DFT results

| compound | case | functional | remark | result |
|---|---|---|---|---|
| Sr-Hf co-doped h-BN-like GaN (4.17% Sr, 4.17% Hf of cation sites), constrained to be planar | fully relaxed Ga44Sr2Hf2N48 supercell, one special quasi-random structure | r²SCAN | not checked against measurements | E − Ewz 436.0 meV per formula unit |
| sphalerite (ZnS) | Al on the Zn site neighboring Al on the Zn site, most stable geometry for each charge state | r²SCAN | the pair may not be bound; not checked against measurements | relaxation volume at charge +2, Fermi level at the top of the valence band 8.0 Å^3; defect relaxation volume in charge state +2 at EF = E_CBM 26.7 Å^3; lowest (most negative or least positive) strain derivative of the formation energy among defect orientations, (001) biaxial tension, charge state +2, Fermi level at the valence band maximum -33 meV/%; max. slope of formation energy vs. (001) biaxial tensile strain across orientational variants of the defect, q = +2, EF = VBM -29 meV/%; rate of change of the formation energy with uniaxial-stress tensile strain along [110], q = +2, Fermi energy at the valence band edge, lowest value over orientations -17 meV/%; maximum strain derivative of the defect formation energy over orientations, uniaxial tension along [110], charge state +2, Fermi level at the VBM -14 meV/% |
| clean amorphous Al2O3 surface | ligand transfer O* + COF2 → O-COF* + F*, which hands F to a top Al atom (originally bonded to 3 O), surface unit cell of 1.11 nm² | r2SCAN+rVV10 | one patch of a glass that a learned potential made | length of the F–Al bond formed in the reaction, in the product geometry 1.67 Å; length of the C–O bond formed in the reaction, in the product geometry 1.28 Å |
| Mn-doped 4H-SiC (P6₃mc, 3.0×10²¹ cm⁻³, 6.25% of Si sites substituted) | dopants: neutral and periodic, site: quasi-cubic, neighbors: 4 C, lattice: undoped r2SCAN, site symmetry: 3m, SOC: off | r²SCAN | not checked against measurements; another form is close in energy, and other methods may prefer it; the conduction band edge is ill-defined | shift on doping of the fourth-lowest level into which the conduction band edge splits (minority spin) 0.197 eV; spectral weight of the fourth-lowest level into which the conduction band edge splits (minority spin) 18 %; shift on doping of the fifth-lowest level into which the conduction band edge splits (minority spin) 1.088 eV; spectral weight of the fifth-lowest level into which the conduction band edge splits (minority spin) 8 % |
| O_i near the a-Al2O3/a-SiO2 interface | 0.9 Å from interface 2 on the amorphous Al2O3 side, Fermi level at the a-Al2O3 VBM, O2 molecules as reference, 4 Al neighbours (q = +2), 4 Al neighbours (q = -2) | HSE06 | one site in one model; the defect moves or rebonds away from this site; not checked against measurements | E^f (q = 0) 1.02 eV; E^f (q = -2) 3.87 eV |
| Sn atom occupying an Ta site in amorphous Ta50Si20N30 | average over sites | r²SCAN | not checked against measurements; a learned potential made the glass; sites were chosen for an easy hop of the host's atom | vacancy binding energy, Eb, with a neighbouring Ta vacancy (positive if attractive) 0.61 eV |
| Si2H6 adsorbed on the CH3-precovered Si-terminated NbSi2(10-12) surface (7.8 CH3/nm²) | 1.53 nm² surface supercell | RPBE//rev-vdW-DF2 | the same calculation in rev-vdW-DF2 missed its lab check on clean surfaces; the surface itself rearranges; an adsorbed state may be short-lived; it may split as it lands; may include a further rebuilding of the surface | adsorption energy, with more negative values meaning stronger binding 0.14 eV |
| a-SiO2 (4.1 OH/nm²) | band of the rock of CH3 bonded to C (mixed with the C-C stretch of CH2 bonded to C and Si; wag of CH2 bonded to C and Si; one mode per cell) at the reacting site after the step O-H* + Si(nPr)Cl3 → O-Si(nPr)Cl2* + HCl, 1.5 nm² supercell | rev-vdW-DF2 | not checked against measurements; one small patch, and a learned potential made the glass; the product may have lower forms | infrared band strength per cell for out-of-plane polarisation 1.5 km/mol |
| a-InGaZnO4 (6.9 OH/nm²) | band of the O-H stretch of weakly hydrogen-bonded OH bonded to Ga (one mode per cell) at the reacting site after the step O-HfCl3* + H2O → O-HfCl2(OH)* + HCl (earlier: HfCl4 binds at O-H and loses Cl as HCl), 1.2 nm² supercell | GGA-PBEsol | not checked against measurements; one small patch, and a learned potential made the glass; other bonds also changed, which the equation doesn't show; the product may have lower forms; rough, from few k-points | in-plane IR intensity per cell (x + y) 280 km/mol |
| ferroelectric orthorhombic (Pca2_1) Hf0.5Zr0.5O2(001) sandwiched between short-circuited Si-terminated WSi2(001) electrodes | 8 cation planes thick, ordered alloy, tetragonal WSi2 strained to fit the film, abrupt single-domain model, polarization counted from cubic fluorite | PBEsol on r2SCAN+rVV10 geometries | the same calculation in HSE06 missed its lab check | φBn at the interface where P points from the film into the electrode 2.03 eV |
| amorphous-phase In2O3 | In atom (with a share of the trapped electrons; neighbours O at 2.21, 2.22, 2.24, 2.29 and 2.49 Å; nearest metal In at 2.99 Å; 1.98 Å from the defect) at an O vacancy with one H 2.5 Å away (charge -1; as H on metal; the missing O was bonded to 3 In; the metals nearest to the vacant site are In at 1.7 Å, In at 2.0 Å, In at 2.5 Å, In at 3.3 Å and In at 4.0 Å) | LAK ΔSCF on r2SCAN geometries | not checked against measurements; a learned potential made the glass; it may ionize in a larger cell; metals trap two of the electrons, and in HSE06 such forms are almost never as stable as charge +1; without the cell's charged background, about 0.2 eV higher per unit of positive charge | XPS chemical shift ΔEb of the In 3d level relative to its mean in the defect-free film -0.16 eV |
| GaAs(110) with all Ga on-top sites singly occupied by OH and all As on-top sites by H | band of the torsion of OH bonded to Ga (mixed with the skeletal bend at Mo bonded to Cl and three O; the 3rd highest in wavenumber of 3 such; one mode per cell) at the reacting site after the step O-H* + MoO2Cl2 → O-MoO2Cl* + HCl, 1.4 nm² supercell | GGA-PBEsol | the product may have lower forms; less sure, as it couples to atoms that were held | harmonic frequency 380 cm⁻¹ |